{"compound": "tetragonal Sr2CoPd3Ge4", "space_group": "P-4m2", "method": "MS-PBEl", "magnetization M [μB per atom]": 0.12}
{"compound": "cubic MnFe11Ir4", "space_group": "Pm-3m", "system": "(001)-plane biaxial strain: +1.6%", "method": "WC", "magnetization M [μB per atom]": 2.21}
{"compound": "orthorhombic MnPtFe4", "space_group": "Cmmm", "method": "HSE06", "magnetization M [μB per atom]": 2.78}
{"compound": "tetragonal GdPt3Ge", "space_group": "P4mm", "system": "cell parameters taken from ScPt3Ge", "method": "r2SCAN", "magnetization M [μB per atom]": 1.43}
{"compound": "Cr4TlGa", "space_group": "P4/nmm", "method": "mBEEF", "magnetization M [μB per atom]": 0.76}
{"compound": "hexagonal Eu2O3", "method": "PBEsol", "magnetization M [μB per atom]": 2.40}
{"compound": "La2NiSnO6", "space_group": "P4/mmm", "system": "at 6 GPa", "method": "LAK", "magnetization M [μB per atom]": 0.20}
{"compound": "tetragonal InCuFe2S4", "space_group": "I-42m", "method": "OFR2", "magnetization M [μB per atom]": 0.00}